Formula & Theory & Result \\
\hline
O2 on Co(0001) with 3/8 ML of preadsorbed O away from the pair & BEEF-vdW (VASP, free layers: 2, k points: 12, layers: 4) & O2 dissociation barrier 0.00 eV; O2 dissociative adsorption energy -2.29 eV; work function before O2 arrives 6.32 eV \\
Si-site C at the junction of amorphous Ti0.62(Si,Ge)0.38 with Si0.5Ge0.5 (sample no. 1, layer 3, site no. 2, local environment: 2 Ge, 2 Si) & HSE06 + spin-orbit coupling & segregation energy from the bulk -0.35 eV; shift of the electron barrier 0.05 eV \\
Σ5(210) CSL boundary in Rh decorated with O at interstice no. 1 & r²SCAN (CP2K, on a learned potential's structure, mesh ang: 44, transmission mesh ang: 220) & specific resistance 0.772 fΩ m² \\
a-Ti0.62(Si,Ge)0.38/Si0.5Ge0.5 junction (sample 1) with one Ge atom of the amorphous film (site 7, next to 8 Ti and 1 Si) replaced by As & HSE06 + spin-orbit coupling & segregation energy from the bulk -1.49 eV; shift of the electron barrier 0.012 eV \\
As for Si in plane 2 (site 2, with 1 Ti and 4 Si as neighbours) at a contact of amorphous Ti0.50Si0.50 on Si, sample 26 & r2SCAN & volume added by the dopant 4.13 Å³; energy left once the dopant is taken out 0.0014 eV; volume change left once the dopant is taken out, in size 0.10 Å³ \\
P for Si in the film (site 12, with 4 Ti and 4 Si as neighbours) at a contact of amorphous Ti0.33Si0.67 on Si, sample 1 & r²SCAN (VASP, relaxed, k points: 4) & segregation energy from the bulk -0.72 eV; shift of the electron barrier 0.027 eV; volume added by the dopant -1.20 Å³ \\
O2 on Ti(0001), with oxygen at 1/4 ML & HSE06 (our DFT code) & O2 dissociation barrier 0.00 eV; O2 dissociative adsorption energy -12.02 eV; work function before O2 arrives 4.35 eV \\
Σ11(113) Cu grain boundary with O segregated to interstitial site 2 & r²SCAN (our DFT code, on a learned potential's structure, mesh ang: 28, transmission mesh ang: 130) & specific resistance 1.726 fΩ m² \\
P for Si in plane 1 (site 1, with 3 Ge and 1 Si as neighbours) at a contact of amorphous Ti0.50(Si,Ge)0.50 on Si0.5Ge0.5, sample 15 & HSE06 (VASP, unrelaxed, k points: 2) & segregation energy from the bulk -0.75 eV; shift of the electron barrier -0.520 eV \\
hydrogen diffusion via Si⁰–Si²⁺–O in Si(001)/SiO2 interface model A (entry 20, d(Si–Si) = 2.36 Å, ∠Si–O–Si = 139°) with charge q = +1 & HSE06 (VASP, on relaxed structures, arrangements: 3, force limit: 0.025, test path: True) & migration barrier 1.67 eV \\
oxygen on V(110), after 200 L of O2 at 400 K & BEEF-vdW (VASP) & adsorption energy of the last O atoms -2.25 eV; mean O adsorption energy -4.05 eV \\
Cu Σ9(114) grain boundary & LDA (CP2K, on a learned potential's structure, mesh ang: 28, transmission mesh ang: 130) & specific resistance 0.115 fΩ m² \\